First-principles data

B2AsSb (P-4m2) by PBE (remark: without LO-TO splitting) -> highest phonon wavenumber at q = 0 (without LO–TO splitting) 657 cm-1
CaCu2P2 (I4/mmm) by PBEsol -> ρλ product along [001] 17.20 10⁻¹⁶ Ω m²
TiSiC2 (P3m1) by PET-OMAD-S (machine-learned potential) -> compression modulus 181 GPa
ordered PbS0.5Se0.5 (P4/nmm) by LDA (remark: without LO-TO splitting) -> highest phonon wavenumber at q = 0 (without LO–TO splitting) 190 cm-1
ordered ZnS0.5Se0.5 (P-4m2), +3% isotropic strain within the (001) plane by PBE -> static relative permittivity 10.6
Mg3FeSi2O8 (Pmc2_1), uniaxial strain ε = +1.5% along [010] by PBEsol (remark: doubtful: the gap is so narrow that the bands may be inverted) -> me* 3.66 m_0
intermetallic Ag3Cu3Al2 (Pm), with the lattice vectors of Ag3Cu3Sn2 by r2SCAN -> near-Fermi-level density of states (DOS, window half-width ≈ 0.2 eV) 0.322 states/eV per atom
SbAs7 (Pm), +1.5% equibiaxial strain in (100), other strain components zero by LDA -> near-Fermi-level density of states (DOS, window half-width ≈ 0.2 eV) 0.103 states/eV per atom
YSc2Ga2N5 (R-3m), on the lattice of YSc2In2N5 by PBEsol -> lowest zone-center optical phonon frequency (negative if imaginary) 15.07 cm-1, average high-frequency dielectric constant 10.01, orientationally averaged refractive index in the long-wavelength limit 3.164
TaCo6Ge6 (tantalum cobalt germanide) (P6/mmm) by MACE-MPA-0 (machine-learned potential) -> mean atomic volume 13.0 A^3/atom
AlN (Fm-3m), +1% biaxial strain in the (111) plane by r2SCAN -> calculated E_gap 5.23 eV [lab value: unstrained AlN (wurtzite, P63mc): band gap 6.02 eV (298 K)]
GeSe, 2D sheet by PBEsol -> unit cell dimension a 3.939 Å, unit-cell edge length b 4.057 Å, nearest-neighbor distance averaged over all atoms 2.508 Å, vertical height h between the lowest and highest atoms 2.650 Å, shortest Ge–neighbor distance in the first coordination shell 2.508 Å, largest Ge–ligand distance in the first coordination shell 3.006 Å
intermetallic Ti2Ta2NbRu5 (P4/mmm) by PBEsol -> formation energy from the elements -0.47 eV/atom
Sr2ZrRuO6 (strontium zirconium ruthenium oxide) (I4/m), +4.5% isotropic strain within the (001) plane by r2SCAN -> unit cell dimension a 5.922 Å, unit-cell edge length c 7.921 Å, volumetric mass density 5.542 g cm⁻³, nearest-neighbor distance averaged over all atoms 2.158 Å, shortest Ru–neighbor distance in the first coordination shell 1.925 Å, largest Ru–ligand distance in the first coordination shell 2.069 Å
PbCaO2 (lead calcium oxide) (P-6m2) by MACE-MPA-0 (machine-learned potential) -> Voigt–Reuss–Hill shear modulus 29.51 GPa, E_Hill 80.33 GPa, elastic constant C11 139.5 GPa, elastic constant C12 91.41 GPa, elastic constant C13 46.14 GPa, elastic constant C33 222.6 GPa
Hg2AsBr (R3m) by PW91 -> formation energy from the elements -0.33 eV/atom
ordered SrGa1.5Al2.5 (P2), uniaxial strain ε = -1.2% along [001] by PBEsol -> mean atomic volume 21.3 A^3/atom
Ni by LDA -> magnetic moment per atom 0.59 μB/atom [lab value: saturation moment per atom 0.61 μB (fcc)]
ordered Mg0.5Cd0.5S0.5Se0.5 (R3m), uniaxial strain ε = -2.4% along [0001] by PET-OMat-S (machine-learned potential) -> strain energy per atom 2.769 meV/atom, uniaxial stress (tension positive) -1.380 GPa
HfMoCo2Si2 (hafnium molybdenum cobalt silicide) (Pmc2_1), -1.5% isotropic strain within the (001) plane by PBE -> unit cell dimension a 3.632 Å, unit-cell edge length b 6.942 Å, unit-cell edge length c 6.295 Å, volumetric mass density 9.383 g cm⁻³, nearest-neighbor distance averaged over all atoms 2.380 Å, shortest Si–neighbor distance in the first coordination shell 2.226 Å
Nb4ZrN5 (R-3m) by MACE-MPA-0 (machine-learned potential) (remark: without LO-TO splitting) -> highest phonon wavenumber at q = 0 (without LO–TO splitting) 479 cm-1
ordered Ge2.5Si0.5N4 (Pm), uniaxial strain ε = +1% along [001] by PBE -> me* 0.27 m_0
Zn4HfSnO8 (zinc hafnium tin oxide) (P2/m) by PBE -> volumetric mass density 6.738 g cm⁻³, nearest-neighbor distance averaged over all atoms 1.983 Å, unit cell dimension a 5.272 Å, unit-cell edge length b 3.291 Å, unit-cell edge length c 9.752 Å, lattice parameter β (conventional cell) 90.25 degrees
InBPAs (R3m) by revPBE -> mean atomic volume 20.3 A^3/atom